crystal & symmetry & theory & incompressibility [GPa] \\
\hline
orthorhombic calcium pyroniobate (Ca$_2$Nb$_2$O$_7$) & Pna2$_1$ & r2SCAN & 129 \\